Simulation summary

| crystal | space group | theory | unscreened Drude ħω_p [eV] | lowest principal unscreened plasma frequency [eV] | first (lowest) plasmon energy [eV] | quasi-static Q_LSPR (−ε_1/ε_2) at 633 nm | solar absorptance α_s (opaque) [%] | daylight transmittance of a 10 nm film [%] |
|---|---|---|---|---|---|---|---|---|
| LaGaBi2 | P4/mmm | r2SCAN+rVV10 | 6.48 | 4.44 | 13.09 | 0.61 | 27 | 23 |